DFT results

reactant complex of the gas-phase reaction MoH2Cp2 + Si(OCH3)(OSiH3)3 → MoH2(CH3O)Cp + Si(OSiH3)3(cyclo[CHCHCHCHCH]), singlet; second reactant: a molecular model of a methoxy group; surface modeled: silica by r²SCAN-D4//ωB97X-D3(BJ) (remark: not checked against measurements) -> H_rel (298 K, separated reactants as zero) -26.0 kJ/mol